First-principles data

rhombohedral EuSiF6 (space group #166) by a learned potential, on slabs that it relaxed and DFT didn't => mean surface energy of the equilibrium shape, from slabs that a learned potential relaxed and DFT didn't 0.45 J/m², share of the equilibrium shape on its main form of face, from slabs that a learned potential relaxed and DFT didn't 73 %, flatness of the equilibrium shape, from slabs that a learned potential relaxed and DFT didn't 1, elongation of the equilibrium shape, from slabs that a learned potential relaxed and DFT didn't 1.74, sphericity of the equilibrium shape, from slabs that a learned potential relaxed and DFT didn't 0.87